Task: estimate the r²SCAN result for the (110) surface of tetragonal intermetallic Hf2RuZn in P4/mmm, tetragonal (11.4 Å slab).
Answer: specific surface energy 1.93 J/m2